DFT (r2SCAN) run on cobalt-tungsten-boron metallic glass (60 at.% Co, 5 at.% W and 35 at.% B) (remark: a learned potential made the glass; the density missed its lab check) finished: mean coordination by solid-angle shells = 11.645, mean bond length by solid-angle shells = 2.333 Å
r2SCAN with HSE06 band edges run on Na2Ba2UO2S4 [P-1], La on Ba's site, in the growth that favours it most (remark: further charges may be stable) finished: formation energy with Fermi level at valence band top (charge +1) = -1.11 eV, formation energy with Fermi level at valence band top (charge 0) = 0.66 eV
r2SCAN+rVV10 with HSE06 band edges run on PbTiO₃(100) [P4mm] with a BiSe₂(100) [C2/m] overlayer finished: valence offset (film less substrate) = 1.40 eV, conduction offset (film less substrate) = -0.74 eV
GW (G0W0@r2SCAN) run on BaCuSe₃Y [Cmcm] finished: computed least direct gap = 2.40 eV, computed band gap with spin-orbit coupling = 2.08 eV, computed least direct gap with spin-orbit coupling = 2.36 eV
HSE06 + SOC run on GaRhRuTi [F4̄3m] finished: undoped Seebeck coefficient with scattering by density of states (300 K) = 188 μV/K, undoped Seebeck coefficient with scattering by density of states (600 K) = 132 μV/K, undoped Seebeck coefficient with scattering by density of states (900 K) = 112 μV/K
r2SCAN+U+rVV10 run on CCoO₅ [P1] finished: site moments (Co) = 2.54 μB
DFT (r2SCAN) run on Hf2IrGa [P21/m] finished: field gradient Vzz (Ir) = 23.0 ×10²¹ V/m², field gradient's asymmetry (Ir) = 0.23, quadrupole coupling size (Ir) = 453 MHz, highest NQR line (Ir) = 229 MHz
DFT (r2SCAN) run on Ba₅Cu₂ [C2/c] finished: field gradient Vzz (Cu) = 3.42 ×10²¹ V/m², field gradient's asymmetry (Cu) = 0.69, quadrupole coupling size (Cu) = 18.2 MHz, highest NQR line (Cu) = 9.78 MHz
DFT (r2SCAN) run on B₂IrPt₃ [C2/m], 193Ir Mössbauer parameters finished: quadrupole splitting (Ir) = -2.88 mm/s, field gradient Vzz (Ir) = -18.7 ×10²¹ V/m², field gradient's asymmetry (Ir) = 0.01
r2SCAN+rVV10 run on R-3m RbErO2(0001) on 6H SiC(0001)B finished: work of separation = 0.58 J/m², shortest distance across = 3.11 Å, interface dipole = -3.04 eV
DFT (r2SCAN) run on CrNi5Pt2 [Pbam] finished: nearest neighbours (Ni–Pt) = 2.55 Å, nearest neighbours (Ni–Ni) = 2.57 Å, nearest neighbours (Cr–Ni) = 2.58 Å
HSE06 + SOC run on Ba₂P₂Si [P2₁/c], hole-type charge carriers finished: highest power factor over relaxation time (300 K) = 4.0 ×10¹⁰ W/(m K² s)
hybrid DFT (HSE06) run on F₁₂FeK₆ [R3̄] finished: computed least direct gap = 2.34 eV
r2SCAN + SOC run on TlBe2F5 [C2/c], electrons finished: highest power factor over relaxation time (900 K) = 17 ×10¹⁰ W/(m K² s)
HSE06 + SOC run on Cl₂Cs₂N₂O₆Pb [I4₁/amd], hole-type charge carriers finished: highest power factor over relaxation time (300 K) = 6.9 ×10¹⁰ W/(m K² s), highest power factor over relaxation time (600 K) = 13 ×10¹⁰ W/(m K² s), highest power factor over relaxation time (900 K) = 19 ×10¹⁰ W/(m K² s)
DFT (r2SCAN) run on Ti3Mn2Au [P4/mmm] finished: field gradient Vzz (Au) = -16.2 ×10²¹ V/m², field gradient's asymmetry (Au) = 0.00
r2SCAN + SOC run on Cu₄MnSn [F4̄3m] finished: orbital moments (spins along [1 −1 1], Mn) = 0.010 μB, orbital moments (spins along [110], Mn) = 0.010 μB
DFT (r2SCAN) run on Al₂V [I4₁/amd] finished: energy above hull = 92 meV/atom
r2SCAN + SOC run on Mn₂O₇Si₂ [C2/m] finished: orbital moments (spins along [0.69 0 1], Mn) = -0.003 μB
r2SCAN with HSE06 band edges run on ZrF₄ (zirconium fluoride) [P2₁/c], Cuᵢ, in the growth that favours it most (remark: further charges may be stable) finished: formation energy with Fermi level in mid gap = 0.55 eV
r2SCAN + SOC run on As₄Cr₃Mn [P2/m] finished: orbital moments (spins along [1 0 −0.28], Mn) = 0.015 μB, orbital moments (spins along [0.32 0 1], Mn) = 0.019 μB
DFT (r2SCAN) run on Ce2NiIr [P21/m], 193Ir Mössbauer spectrum finished: quadrupole splitting (Ir) = -4.58 mm/s, field gradient Vzz (Ir) = -26.8 ×10²¹ V/m², field gradient's asymmetry (Ir) = 0.82
r2SCAN + SOC run on Ag2FeAlO4 [P-3m1] finished: magnetic anisotropy constant = 0.23 MJ/m³
r2SCAN+rVV10 with HSE06 band edges run on YPt₂(111) [Fd3̄m]/Sb₂TeSe₂(0001) [R3m] Schottky contact (remark: this method failed a lab check: a barrier's change between two metals on one substrate) finished: electron barrier = 0.00 eV, hole barrier = 0.34 eV